Simulation summary

[PBEsol+DMFT] MnMoCo2 in P4/mmm: largest long-lived d-shell local moment in the paramagnetic state = 0.991 μB, largest instantaneous d-shell magnetic moment = 2.197 μB, ratio of the quasiparticle effective mass to the band mass = 1.982
[PBEsol+SOC] ordered Zn0.5Cd0.5At2 in I-4, 1 + 1 superlattice (remark: doubtful: it includes the strain energy of another functional's geometry): heat of formation = -0.27 eV atom⁻¹